{"formula": "C12H10I2CdN2O4", "sg": "No. 2", "xc": "DD-RSH-CAM", "calculated smallest direct gap [eV]": 4.317}
{"formula": "ordered MgIn1.5Ga0.5O4", "sg": "No. 166", "xc": "r²SCAN", "calculated smallest direct gap [eV]": 2.647}
{"formula": "C10H10O2S2", "sg": "No. 15", "case": "-0.75% biaxial strain in the (010) plane", "xc": "HSE06+D3", "calculated smallest direct gap [eV]": 4.777, "energy relative to the unstrained cell [meV/atom]": 0.219, "mean in-plane stress, positive in tension [GPa]": -0.227}
{"formula": "PbS", "sg": "P63mc", "case": "on the lattice of PbSe", "xc": "LC-ωPBE", "calculated smallest direct gap [eV]": 4.869, "measured": "unstrained PbS (rocksalt, Fm-3m): smallest direct gap 0.41 eV (300 K, direct)"}